Computed values

At the r²SCAN+rVV10 level, the reaction [C4H9S]* + Hf(NMe2)4 → NMe2* + [C4H9S]Hf(NMe2)3 (Hf(NMe2)4 = tetrakis(dimethylamido)hafnium) at a full inhibitor layer of butanethiol (bound by BuSH → C4H9S* + H*; 0.7 per nm²) on dried a-SiO2 substrate with strained Si exposed at the surface and free OH at 1.4 groups/nm² (simulation cell cross-section 1.45 nm²) (remark: an unconfirmed saddle; one patch of a glass that a learned potential made; the slab has a lower form) shows a qB(reacting Si, TS) from Bader charge analysis of 3.22 e, a qB(reacting S, TS) from Bader charge analysis of -0.84 e, a qB(reacting Hf, TS) from Bader charge analysis of 2.40 e and a qB(reacting N, TS) from Bader charge analysis of -1.22 e.